First-principles data

compound & symmetry & system & functional & remark & harmonic average of the effective mass of holes over crystal directions [mₑ] \\
\hline
tetragonal BaCaSn$_2$O$_6$ & P4mm, #99 & - & vdW-DF-cx & doubtful & 1.596 \\
WMoS4 & P-6m2 & +3% biaxial strain in the (0001) plane, other dimensions held & optB88-vdW & - & 0.602 \\